DFT results

the BaCoTe2O8 (100) surface [C2/m] (t_film = 8.5 Å) was studied in PBEsol+U (remark: doubtful: it includes the strain energy of another functional's geometry), where its surface energy σ equals 0.54 J m⁻².
Within GGA-PBEsol, Ba2SrCaSe2S2 [P2/m] is found to have a formation energy of -2.09 eV atom⁻¹.
Within r²SCAN+rVV10, a neutral tin-on-selenium antisite (Sn_Se) (site 5 of 5) in Zr2Sn2S3Se5 [P3m1] (36-atom supercell, referenced to the pure elements) is found to have a formation enthalpy of 3.71 eV.
aluminum telluride [Cc] was studied in HSE, where its V/N equals 32.3 Å³ per atom.